Calculated properties

1. Rb (I41/amd): LDA (VWN) (remark: doubtful: it includes the strain energy of another functional's geometry) ΔE vs. BCC 58.61 meV per atom
2. alpha-cristobalite GeO2, -1% strain applied along the [100] axis: hybrid DFT (HSE06) calculated minimum direct energy gap 5.561 eV, strain energy per atom 0.363 meV per atom, uniaxial stress (+ tensile, − compressive) -0.448 GPa [experiment: unstrained GeO2 (rutile, P42/mnm): band gap = 4.6 eV]
3. barium vanadium oxide BaV3O8 (P21/m): hybrid DFT (HSE06) calculated band gap 2.51 eV
4. C4H8N2O2Se (P-1), -0.5% biaxial strain parallel to (010): DD-r2SCANH calculated minimum direct energy gap 5.003 eV
5. Cs2HfClBr5 (I4mm): rev-vdW-DF2 average volume per atom 34.3 Å³ per atom
6. magnesium aluminum gallium oxide Mg4AlGaO7 (P63/mmc): DFT (PBEsol) hole conductivity effective mass (directional harmonic mean) 5.823 m₀
7. CaCuAsF (P4/nmm), +1% uniaxial strain along [100]: WC mean density of states in a window of roughly ±0.2 eV centred on EF 0.437 states/eV per atom
8. cerium iridium rhodium boride Ce2IrRh5B2 (I4/mmm): MACE-MPA-0 (machine-learned potential) lowest q = 0 optical phonon frequency ν_opt (minus sign if imaginary) 75.75 cm^-1